DFT results

r2SCAN+rVV10 gives HfO₂ (polar orthorhombic Pca2₁) doped with Sr on 6.25% of the cation sublattice and charge-balanced by vacancies on 3.12% of O sites ((001) film at +2% biaxial strain, one quasi-random Hf30Sr2O62 cell, single domain, axis 1 the long one and 3 along the polarization as counted from fluorite) an electronic (clamped-ion) part of the piezoelectric coefficient e33 of 0.49 C/m2, an internal-strain part of the piezoelectric stress constant e33 of -2.47 C/m2 and a clamped-ion elastic stiffness C33 of 408 GPa.

r2SCAN+rVV10 gives HfO₂:(Al,Ta) in the polar Pca2₁ phase, on 3.12% and 3.12% of cation sites respectively (stress-free, one quasi-random Hf30AlTaO64 cell, single domain, axis 1 the long one and 3 along the polarization as counted from fluorite) an electronic (clamped-ion) part of the piezoelectric coefficient e33 of 0.61 C/m2, an internal-strain part of the piezoelectric stress constant e33 of -2.09 C/m2 and a clamped-ion elastic stiffness C33 of 460 GPa.

r2SCAN+rVV10 gives cerium-doped Hf₀.₅Zr₀.₅O₂ in the polar Pca2_1 phase, Ce on 12.5% of cation sites ((001) film at -2% biaxial strain, one quasi-random Hf14Zr14Ce4O64 cell, single domain, axis 1 the long one and 3 along the polarization as counted from fluorite) an electronic (clamped-ion) part of the piezoelectric coefficient e33 of 0.67 C/m2, an internal-strain part of the piezoelectric stress constant e33 of -1.65 C/m2 and a clamped-ion elastic stiffness C33 of 445 GPa.

r2SCAN+rVV10 predicts that wurtzite GaN with In on 33.3% of the cation sites ((0001) film at -3% biaxial strain, one quasi-random Ga32In16N48 cell, single domain) has an electronic (clamped-ion) part of the piezoelectric coefficient e33 of -0.94 C/m2, an internal-strain part of the piezoelectric stress constant e33 of 1.56 C/m2 and a clamped-ion elastic stiffness C33 of 456 GPa.

r2SCAN+rVV10 predicts that cerium-doped HfO₂ in the polar Pca2_1 phase, Ce on 6.25% of cation sites ((001) film at -2% biaxial strain, one quasi-random Hf30Ce2O64 cell, single domain, axis 1 the long one and 3 along the polarization as counted from fluorite) has an electronic (clamped-ion) part of the piezoelectric coefficient e33 of 0.67 C/m2, an internal-strain part of the piezoelectric stress constant e33 of -1.58 C/m2 and a clamped-ion elastic stiffness C33 of 464 GPa.

r2SCAN+rVV10 gives wurtzite GaN with 25% Zn and 8.33% W on the cation sublattice (stress-free, one quasi-random Ga32Zn12W4N48 cell, single domain) (remark: the gap is narrow, which makes responses unsure) an electronic (clamped-ion) part of the piezoelectric coefficient e33 of -0.95 C/m2, an internal-strain part of the piezoelectric stress constant e33 of 1.70 C/m2 and a clamped-ion elastic stiffness C33 of 433 GPa.

r2SCAN+rVV10 gives wurtzite AlN with Mg on 16.7% of the cation sites and Hf on 16.7% of the cation sites ((0001) film at -1% biaxial strain, one quasi-random Al32Mg8Hf8N48 cell, single domain) an electronic (clamped-ion) part of the piezoelectric coefficient e33 of -0.51 C/m2, an internal-strain part of the piezoelectric stress constant e33 of 2.56 C/m2 and a clamped-ion elastic stiffness C33 of 413 GPa.

r2SCAN+rVV10 gives wurtzite AlN with 4.17% Sr and 4.17% Sn on the cation sublattice (stress-free, one quasi-random Al44Sr2Sn2N48 cell, single domain) an electronic (clamped-ion) part of the piezoelectric coefficient e33 of -0.44 C/m2, an internal-strain part of the piezoelectric stress constant e33 of 1.99 C/m2 and a clamped-ion elastic stiffness C33 of 443 GPa.

r2SCAN+rVV10 gives HfO₂ in the polar orthorhombic (Pca2₁) phase with anion-site N (3.12%) and compensating vacancies on 1.56% of the O sites ((111) film at -2% biaxial strain, Hf32O61N2 cell, single domain, axis 1 the long one and 3 along the polarization as counted from fluorite) an electronic (clamped-ion) part of the piezoelectric coefficient e33 of 0.60 C/m2, an internal-strain part of the piezoelectric stress constant e33 of -1.99 C/m2 and a clamped-ion elastic stiffness C33 of 479 GPa.

r2SCAN+rVV10 gives wurtzite GaN with 4.17% B on the cation sublattice (stress-free, one quasi-random Ga46B2N48 cell, single domain) an electronic (clamped-ion) part of the piezoelectric coefficient e33 of -0.86 C/m2, an internal-strain part of the piezoelectric stress constant e33 of 1.60 C/m2 and a clamped-ion elastic stiffness C33 of 479 GPa.

r2SCAN+rVV10 predicts that w-Al₀.₇₅Sc₀.₂₅N:(Si,C) with Si substituting 4.17% of cations and C substituting 4.17% of anions (stress-free, one quasi-random Al34Sc12Si2C2N46 cell, single domain) has an electronic (clamped-ion) part of the piezoelectric coefficient e33 of -0.49 C/m2, an internal-strain part of the piezoelectric stress constant e33 of 2.90 C/m2 and a clamped-ion elastic stiffness C33 of 393 GPa.

r2SCAN+rVV10 predicts that wurtzite Al0.75Sc0.25N with Mg on 8.33% of the cation sites and Si on 8.33% of the cation sites (stress-free, one quasi-random Al28Sc12Si4Mg4N48 cell, single domain) has an electronic (clamped-ion) part of the piezoelectric coefficient e33 of -0.49 C/m2, an internal-strain part of the piezoelectric stress constant e33 of 2.75 C/m2 and a clamped-ion elastic stiffness C33 of 388 GPa.

r2SCAN+rVV10 gives wurtzite AlN with 12.5% Mg and 4.17% W on the cation sublattice (stress-free, one quasi-random Al40Mg6W2N48 cell, single domain) an electronic (clamped-ion) part of the piezoelectric coefficient e33 of -0.41 C/m2, an internal-strain part of the piezoelectric stress constant e33 of 2.26 C/m2 and a clamped-ion elastic stiffness C33 of 434 GPa.

r2SCAN+rVV10 gives wurtzite Al₀.₈₃Sc₀.₁₇N with 8.33% Gd on the cation sublattice (stress-free, one quasi-random Al36Sc8Gd4N48 cell, single domain) an electronic (clamped-ion) part of the piezoelectric coefficient e33 of -0.52 C/m2, an internal-strain part of the piezoelectric stress constant e33 of 2.60 C/m2 and a clamped-ion elastic stiffness C33 of 386 GPa.

r2SCAN+rVV10 gives polar orthorhombic (Pca21) ZrO2 with Cd on 3.12% of the cation sites and compensating vacancies on 1.56% of the O sites (stress-free, one quasi-random Zr31CdO63 cell, single domain, axis 1 the long one and 3 along the polarization as counted from fluorite) an electronic (clamped-ion) part of the piezoelectric coefficient e33 of 0.62 C/m2, an internal-strain part of the piezoelectric stress constant e33 of -2.08 C/m2 and a clamped-ion elastic stiffness C33 of 413 GPa.

r2SCAN+rVV10 gives wurtzite AlN with 33.3% La on the cation sublattice ((0001) film at -1% biaxial strain, one quasi-random Al32La16N48 cell, single domain) an electronic (clamped-ion) part of the piezoelectric coefficient e33 of -0.77 C/m2, an internal-strain part of the piezoelectric stress constant e33 of 1.76 C/m2 and a clamped-ion elastic stiffness C33 of 344 GPa.

r2SCAN+rVV10 gives HfO₂:(Al,Nb) in the polar Pca2₁ phase, on 12.5% and 12.5% of cation sites respectively (stress-free, one quasi-random Hf24Al4Nb4O64 cell, single domain, axis 1 the long one and 3 along the polarization as counted from fluorite) an electronic (clamped-ion) part of the piezoelectric coefficient e33 of 0.52 C/m2, an internal-strain part of the piezoelectric stress constant e33 of -2.61 C/m2 and a clamped-ion elastic stiffness C33 of 464 GPa.

r2SCAN+rVV10 gives Zr-doped wurtzite AlN with Zr on 6.25% of cation sites and charge-compensating vacancies on 2.08% of cation sites ((0001) film at -2% biaxial strain, one quasi-random Al44Zr3N48 cell, single domain) an electronic (clamped-ion) part of the piezoelectric coefficient e33 of -0.53 C/m2, an internal-strain part of the piezoelectric stress constant e33 of 2.55 C/m2 and a clamped-ion elastic stiffness C33 of 483 GPa.

r2SCAN+rVV10 gives wurtzite GaN with 8.33% Ca and 8.33% Zr on the cation sublattice ((0001) film at 0% biaxial strain, one quasi-random Ga40Ca4Zr4N48 cell, single domain) an electronic (clamped-ion) part of the piezoelectric coefficient e33 of -0.86 C/m2, an internal-strain part of the piezoelectric stress constant e33 of 1.99 C/m2 and a clamped-ion elastic stiffness C33 of 400 GPa.

r2SCAN+rVV10 predicts that Hf₀.₅Zr₀.₅O₂ (polar orthorhombic Pca2₁) doped with Er on 6.25% of the cation sublattice and charge-balanced by vacancies on 1.56% of O sites ((111) film at -2% biaxial strain, one quasi-random Hf15Zr15Er2O63 cell, single domain, axis 1 the long one and 3 along the polarization as counted from fluorite) has an electronic (clamped-ion) part of the piezoelectric coefficient e33 of 0.61 C/m2, an internal-strain part of the piezoelectric stress constant e33 of -2.42 C/m2 and a clamped-ion elastic stiffness C33 of 454 GPa.

r2SCAN+rVV10 gives wurtzite AlN with 16.7% Zn and 16.7% Zr on the cation sublattice ((0001) film at -1% biaxial strain, one quasi-random Al32Zn8Zr8N48 cell, single domain) an electronic (clamped-ion) part of the piezoelectric coefficient e33 of -0.68 C/m2, an internal-strain part of the piezoelectric stress constant e33 of 2.50 C/m2 and a clamped-ion elastic stiffness C33 of 424 GPa.

r2SCAN+rVV10 predicts that Hf₀.₅Zr₀.₅O₂ (polar orthorhombic Pca2₁) doped with Ca on 6.25% of the cation sublattice and charge-balanced by vacancies on 3.12% of O sites ((001) film at -2% biaxial strain, one quasi-random Hf15Zr15Ca2O62 cell, single domain, axis 1 the long one and 3 along the polarization as counted from fluorite) has an electronic (clamped-ion) part of the piezoelectric coefficient e33 of 0.58 C/m2, an internal-strain part of the piezoelectric stress constant e33 of -1.27 C/m2 and a clamped-ion elastic stiffness C33 of 441 GPa.

r2SCAN+rVV10 predicts that Pca2_1 ZrO₂:(La,Ce) with 6.25% La and 3.12% Ce on the cation sublattice and 1.56% charge-compensating V_O on the O sublattice (stress-free, one quasi-random Zr29La2CeO63 cell, single domain, axis 1 the long one and 3 along the polarization as counted from fluorite) has an electronic (clamped-ion) part of the piezoelectric coefficient e33 of 0.59 C/m2, an internal-strain part of the piezoelectric stress constant e33 of -2.27 C/m2 and a clamped-ion elastic stiffness C33 of 408 GPa.

r2SCAN+rVV10 predicts that silicon-doped ZrO₂ in the polar Pca2_1 phase, Si on 6.25% of cation sites ((001) film at -3% biaxial strain, one quasi-random Zr30Si2O64 cell, single domain, axis 1 the long one and 3 along the polarization as counted from fluorite) (remark: functionals disagree widely) has an electronic (clamped-ion) part of the piezoelectric coefficient e33 of 0.59 C/m2 and an internal-strain part of the piezoelectric stress constant e33 of -0.58 C/m2.

r2SCAN+rVV10 predicts that Hf₀.₅Zr₀.₅O₂ (polar orthorhombic Pca2₁) doped with Gd on 6.25% of the cation sublattice and charge-balanced by vacancies on 1.56% of O sites ((111) film at -1% biaxial strain, one quasi-random Hf15Zr15Gd2O63 cell, single domain, axis 1 the long one and 3 along the polarization as counted from fluorite) has an electronic (clamped-ion) part of the piezoelectric coefficient e33 of 0.60 C/m2, an internal-strain part of the piezoelectric stress constant e33 of -2.23 C/m2 and a clamped-ion elastic stiffness C33 of 438 GPa.

r2SCAN+rVV10 gives HfO₂:(Y,Nb) in the polar Pca2₁ phase, on 12.5% and 12.5% of cation sites respectively (stress-free, one quasi-random Hf24Y4Nb4O64 cell, single domain, axis 1 the long one and 3 along the polarization as counted from fluorite) an electronic (clamped-ion) part of the piezoelectric coefficient e33 of 0.63 C/m2, an internal-strain part of the piezoelectric stress constant e33 of -2.27 C/m2 and a clamped-ion elastic stiffness C33 of 440 GPa.

r2SCAN+rVV10 predicts that wurtzite AlN with Ca on 33.3% of the cation sites and Ta on 16.7% of the cation sites (stress-free, one quasi-random Al24Ca16Ta8N48 cell, single domain) (remark: functionals disagree widely) has an electronic (clamped-ion) part of the piezoelectric coefficient e33 of -0.38 C/m2 and an internal-strain part of the piezoelectric stress constant e33 of 2.48 C/m2.

r2SCAN+rVV10 gives wurtzite AlN with 4.17% Be and 4.17% Hf on the cation sublattice (stress-free, one quasi-random Al44Be2Hf2N48 cell, single domain) an electronic (clamped-ion) part of the piezoelectric coefficient e33 of -0.47 C/m2, an internal-strain part of the piezoelectric stress constant e33 of 2.10 C/m2 and a clamped-ion elastic stiffness C33 of 462 GPa.

r2SCAN+rVV10 gives polar orthorhombic (Pca21) ZrO2 with Lu on 6.25% of the cation sites and Nb on 6.25% of the cation sites (stress-free, one quasi-random Zr28Lu2Nb2O64 cell, single domain, axis 1 the long one and 3 along the polarization as counted from fluorite) an electronic (clamped-ion) part of the piezoelectric coefficient e33 of 0.66 C/m2, an internal-strain part of the piezoelectric stress constant e33 of -2.33 C/m2 and a clamped-ion elastic stiffness C33 of 422 GPa.

r2SCAN+rVV10 predicts that wurtzite GaN with 8.33% Y on the cation sublattice ((0001) film at -3% biaxial strain, one quasi-random Ga44Y4N48 cell, single domain) has an electronic (clamped-ion) part of the piezoelectric coefficient e33 of -0.99 C/m2, an internal-strain part of the piezoelectric stress constant e33 of 1.59 C/m2 and a clamped-ion elastic stiffness C33 of 472 GPa.

r2SCAN+rVV10 gives wurtzite AlN with 8.33% Ca and 8.33% Zr on the cation sublattice ((0001) film at -3% biaxial strain, one quasi-random Al40Ca4Zr4N48 cell, single domain) an electronic (clamped-ion) part of the piezoelectric coefficient e33 of -0.64 C/m2, an internal-strain part of the piezoelectric stress constant e33 of 1.70 C/m2 and a clamped-ion elastic stiffness C33 of 468 GPa.

r2SCAN+rVV10 predicts that orthorhombic Pca2₁ ZrO₂ ((101) film at +1% biaxial strain, single domain, axis 1 the long one and 3 along the polarization as counted from fluorite) has an electronic (clamped-ion) part of the piezoelectric coefficient e33 of 0.66 C/m2, an internal-strain part of the piezoelectric stress constant e33 of -2.26 C/m2 and a clamped-ion elastic stiffness C33 of 418 GPa.